According to DFT-PBE, B₃In₂Sb₅ (R3m, rhombohedral) has a DOS within ~0.2 eV of EF of 0.466 states/eV per atom.
According to LAK, HfTaSe4 (P2/m) (-2.4% biaxial strain in the (100) plane) has a DOS within ~0.2 eV of EF of 0.295 states/eV per atom.
According to DFT (LDA), GeSi₅Sn₂ (P3m1, trigonal) has a DOS within ~0.2 eV of EF of 0.198 states/eV per atom.
According to DFT-PBEsol, ScCdGe (P63mc) has a DOS within ~0.2 eV of EF of 0.416 states/eV per atom.
At the DFT-PBEsol level, CuAlSn2O6 (R3) (remark: doubtful) shows a DOS within ~0.2 eV of EF of 0.142 states/eV per atom.
At the DFT-PBE level, B₂CoMn (Pmn2₁, orthorhombic) ([001] axis strained uniaxially by -2.4%) shows a DOS within ~0.2 eV of EF of 0.507 states/eV per atom, a spin polarization near the Fermi level of -45.05 %, a largest local magnetic moment (spin contribution) of 1.736 μB, an energy relative to the unstrained structure of 5.991 meV/atom and a uniaxial normal stress (compression negative) of -9.972 GPa.
At the LDA (VWN) level, Fe₇Mn (Cmmm, orthorhombic) (under biaxial strain of +1% in the (010) plane) shows a DOS within ~0.2 eV of EF of 1.077 states/eV per atom, a spin polarization near the Fermi level of 41.79 % and a largest local magnetic moment (spin contribution) of 2.149 μB.
According to WC, CoFeNiPt (P4/mmm, tetragonal) has a DOS within ~0.2 eV of EF of 0.801 states/eV per atom, a spin polarization near the Fermi level of -56.84 % and a largest local magnetic moment (spin contribution) of 2.846 μB.
According to rev-vdW-DF2, BiGa₄P₃ (P-4m2, tetragonal) (remark: doubtful) has a DOS within ~0.2 eV of EF of 0.043 states/eV per atom.
According to DFT-r2SCAN, ferric oxide (R-3c, rhombohedral) has a DOS within ~0.2 eV of EF of 0.913 states/eV per atom, a spin polarization near the Fermi level of -33.57 % and a largest local magnetic moment (spin contribution) of 3.038 μB. Measurements on Fe2O3 (hematite, R-3c) find an ordered moment of 4.9 μB (for Fe, bulk).
According to LAK, AgCuInNi (Pmmm, orthorhombic) has a DOS within ~0.2 eV of EF of 0.409 states/eV per atom and a mean magnitude of the group velocity on the Fermi surface of 6.666 10⁵ m/s.
At the DFT-PBE level, NbN (Fm-3m) shows a DOS within ~0.2 eV of EF of 0.475 states/eV per atom and a mean magnitude of the group velocity on the Fermi surface of 8.579 10⁵ m/s.
According to revPBE, NbTa2O6 (P-3m1) (+2.4% biaxial strain in the (0001) plane) has a DOS within ~0.2 eV of EF of 0.492 states/eV per atom.
At the DFT (LDA) level, AlAsB₃N₃ (Pmm2, orthorhombic) shows a DOS within ~0.2 eV of EF of 0.113 states/eV per atom.
At the DFT-PBEsol level, NNb₂Si (P4/mmm, tetragonal) (under +0.75% shear between [110] and [001]) shows a DOS within ~0.2 eV of EF of 0.605 states/eV per atom, a mean magnitude of the group velocity on the Fermi surface of 5.526 10⁵ m/s, an energy relative to the unstrained structure of 0.154 meV/atom and a stress in shear of 0.488 GPa.
According to WC, TiTaSi4 (Amm2) has a DOS within ~0.2 eV of EF of 0.429 states/eV per atom.
At the DFT (LDA) level, AlGa₂InSe₆ (R3, rhombohedral) ([0001] axis strained uniaxially by -2%) (remark: doubtful: the k-mesh, or the interpolation on it, may be too coarse) shows a DOS within ~0.2 eV of EF of 0.012 states/eV per atom.
At the r2SCAN+rVV10 level, TaSi (Cmmm) shows a DOS within ~0.2 eV of EF of 0.385 states/eV per atom and a mean magnitude of the group velocity on the Fermi surface of 8.864 10⁵ m/s.
According to DFT-PBEsol, CGe₃ (P3m1, trigonal) has a DOS within ~0.2 eV of EF of 0.151 states/eV per atom.
At the TPSS level, B2 RuTa (Pm-3m, cubic) shows a DOS within ~0.2 eV of EF of 1.492 states/eV per atom and a mean magnitude of the group velocity on the Fermi surface of 3.327 10⁵ m/s.
According to PW91, FeCoB2 (I-4m2) has a DOS within ~0.2 eV of EF of 0.546 states/eV per atom, a spin polarization near the Fermi level of -42.79 % and a largest local magnetic moment (spin contribution) of 1.498 μB.
According to optB88-vdW, Sc2FeAl3 (R-3m) (on the lattice of Lu2FeAl3) has a DOS within ~0.2 eV of EF of 0.969 states/eV per atom, a spin polarization near the Fermi level of -22.22 % and a largest local magnetic moment (spin contribution) of 2.110 μB.
According to DFT-PBEsol, N₄Nb₃Ta (P-6m2, hexagonal) ([0001] axis strained uniaxially by +1.5%) has a DOS within ~0.2 eV of EF of 0.080 states/eV per atom, an energy relative to the unstrained structure of 5.437 meV/atom and a uniaxial normal stress (compression negative) of 11.08 GPa.
According to DFT (LDA), In₃Sn (Cmmm, orthorhombic) (under biaxial strain of +1.5% in the (010) plane, other dimensions fixed) has a DOS within ~0.2 eV of EF of 0.448 states/eV per atom, a mean magnitude of the group velocity on the Fermi surface of 10.06 10⁵ m/s, an energy relative to the unstrained structure of 4.083 meV/atom and a mean biaxial stress (tension positive) of 1.702 GPa.
At the DFT-PBEsol level, LuPt2Si2 (I4/mmm) shows a DOS within ~0.2 eV of EF of 0.591 states/eV per atom.
At the LAK level, LuTiNbAl (Pmm2) shows a DOS within ~0.2 eV of EF of 0.881 states/eV per atom and a mean magnitude of the group velocity on the Fermi surface of 2.721 10⁵ m/s.
At the DFT-PBE level, Pt2GePb (Pmn21) shows a DOS within ~0.2 eV of EF of 0.382 states/eV per atom.
At the DFT-PBE level, Sc2ZrAs2Se2 (Pmmm) (-1% biaxial strain in the (001) plane) shows a DOS within ~0.2 eV of EF of 0.377 states/eV per atom.
At the rev-vdW-DF2 level, C₆GeSi₃ (R3m, rhombohedral) (external pressure of 4 GPa) shows a DOS within ~0.2 eV of EF of 0.204 states/eV per atom.
At the DFT (LDA) level, BrPV (P-6m2, hexagonal) (in the TaPBr lattice) shows a DOS within ~0.2 eV of EF of 1.015 states/eV per atom.
At the DFT-r2SCAN level, CeGa₂Ni₂ (I4/mmm, tetragonal) shows a DOS within ~0.2 eV of EF of 1.001 states/eV per atom and a spin polarization near the Fermi level of 11.01 %.
At the AM05+SOC level, CsCl-type MgTl (under biaxial strain of +1.5% in the (001) plane) shows a DOS within ~0.2 eV of EF of 0.381 states/eV per atom and a mean magnitude of the group velocity on the Fermi surface of 12.02 10⁵ m/s.